Computed values

PET-OMAD-S (machine-learned potential) run on tetragonal Pd4RuTi3(110) (P4/mmm, No. 123), 9.0-Å-thick slab finished: specific surface energy = 1.8 J/m2
MACE-MPA-0 (machine-learned potential) run on Ti3VFe4 (P4/mmm), (110) surface, 4.1 Å film finished: specific surface energy = 2.2 J/m2
r2SCAN meta-GGA run on monoclinic Sn2SrCs2Se4(010) (C2/m, No. 12), 6.3-Å-thick slab (remark: doubtful: the cells may differ in a second way, such as a distortion that only some of them made, so their differences needn't come from the stated change) finished: specific surface energy = 0.4 J/m2
MACE-MPA-0 (machine-learned potential) run on tetragonal Ir2ErSi2(100) (I4/mmm, No. 139), 4.0-Å-thick slab finished: specific surface energy = 1.8 J/m2
HSEsol run on hexagonal Ni3Ti3GeSi2(10-10) (P-62m, No. 189), 15.8-Å-thick slab (remark: doubtful: it includes the strain energy of another functional's geometry) finished: specific surface energy = 3.0 J/m2
GAM run on tetragonal Pt4Mo(100) (I4/m, No. 87), 6.2-Å-thick slab (remark: doubtful: it includes the strain energy of another functional's geometry) finished: specific surface energy = 2.5 J/m2
r2SCAN meta-GGA run on cubic Ca2NH(001) (Fd-3m, No. 227), 12.5-Å-thick slab finished: specific surface energy = 0.7 J/m2
optB88-vdW run on RhZn2Ga (P63/mmc), (0001) surface, 15.8 Å film (remark: doubtful: it includes the strain energy of another functional's geometry) finished: specific surface energy = 1.2 J/m2
WC run on trigonal Zn2MgSrSi2(11-20) (P-3m1, No. 164), 8.4-Å-thick slab (remark: doubtful: it includes the strain energy of another functional's geometry) finished: specific surface energy = 0.9 J/m2
AM05 run on trigonal BiInCsH(11-20) (P3m1, No. 156), 7.1-Å-thick slab finished: specific surface energy = 0.3 J/m2
PET-MAD-S 1.6 (machine-learned potential) run on Ta3NbN4 (Imm2), (100) surface, 5.9 Å film finished: specific surface energy = 3.3 J/m2
HISS run on tetragonal GaRh2CaSi(100) (P4/nmm, No. 129), 6.2-Å-thick slab (remark: doubtful: it includes the strain energy of another functional's geometry) finished: specific surface energy = 1.4 J/m2
r2SCAN meta-GGA run on Ca2Rh2Sb (C2/c), (100) surface, 19.2 Å film finished: specific surface energy = 1.2 J/m2
HSE06 hybrid DFT run on tetragonal Al5ZrSc2(100) (I4/mmm, No. 139), 4.1-Å-thick slab (remark: doubtful: it includes the strain energy of another functional's geometry) finished: specific surface energy = 1.5 J/m2
HISS run on tetragonal GaKPo2(101) (I4/mcm, No. 140), 5.5-Å-thick slab (remark: doubtful: it includes the strain energy of another functional's geometry) finished: specific surface energy = 0.1 J/m2
r2SCAN+D3(BJ)-ATM run on cubic Al5S8(001) (F-43m, No. 216), 14.7-Å-thick slab finished: specific surface energy = 0.3 J/m2
DFT (PBEsol) run on orthorhombic CoTiP(010) (Pnma, No. 62), 7.0-Å-thick slab finished: specific surface energy = 3.0 J/m2
SevenNet-l3i5 (machine-learned potential) run on tetragonal CrNb4N5(001) (I4/m, No. 87), 8.6-Å-thick slab finished: specific surface energy = 1.1 J/m2
DFT (PBEsol) run on hexagonal GaNaSi(11-20) (P63/mmc, No. 194), 8.2-Å-thick slab finished: specific surface energy = 0.9 J/m2
DFT (PBEsol) run on Ti3Nb2Ru5 (P4/mmm), (101) surface, 9.0 Å film finished: specific surface energy = 3.0 J/m2
SevenNet-0 (machine-learned potential) run on Sc3SeS2 (Immm), (001) surface, 5.6 Å film finished: specific surface energy = 1.0 J/m2
DFT-LDA run on tetragonal CuTiGeSi(100) (P4/nmm, No. 129), 9.0-Å-thick slab (remark: doubtful: it includes the strain energy of another functional's geometry) finished: specific surface energy = 2.2 J/m2
GAM run on Ta6VFe (I4/mmm), (100) surface, 4.5 Å film (remark: doubtful: it includes the strain energy of another functional's geometry) finished: specific surface energy = 3.1 J/m2
vdW-DF2 run on tetragonal ZnTi8(110) (I4/mmm, No. 139), 12.2-Å-thick slab (remark: doubtful: it includes the strain energy of another functional's geometry) finished: specific surface energy = 1.7 J/m2
r2SCAN+rVV10 run on orthorhombic InCa3N3(001) (Cmcm, No. 63), 10.0-Å-thick slab (remark: doubtful: it includes the strain energy of another functional's geometry) finished: specific surface energy = 0.8 J/m2
HSE06 hybrid DFT run on orthorhombic CuAgCa4N2(110) (Amm2, No. 38), 7.1-Å-thick slab (remark: doubtful: it includes the strain energy of another functional's geometry) finished: specific surface energy = 1.2 J/m2
HISS run on YCo2Zn (R3m), (11-20) surface, 8.0 Å film (remark: doubtful: it includes the strain energy of another functional's geometry) finished: specific surface energy = 1.3 J/m2
DFT (PBEsol) run on orthorhombic CuIr2Mg3(100) (Cmmm, No. 65), 8.6-Å-thick slab finished: specific surface energy = 1.5 J/m2
r2SCAN+rVV10 run on cubic ThCs2Cl6(111) (Fm-3m, No. 225), 12.3-Å-thick slab finished: specific surface energy = 0.1 J/m2
HSE06 hybrid DFT run on tetragonal Al5Cu4Ni(101) (P4/mmm, No. 123), 5.8-Å-thick slab (remark: doubtful: it includes the strain energy of another functional's geometry) finished: specific surface energy = 1.5 J/m2
DFT (PBEsol) run on orthorhombic NiGe (Pnma), (110) surface, 4.3 Å film finished: specific surface energy = 1.6 J/m2
MS-PBEl run on TiIrZnGa (F-43m), (110) surface, 12.9 Å film (remark: doubtful: it includes the strain energy of another functional's geometry) finished: specific surface energy = 1.6 J/m2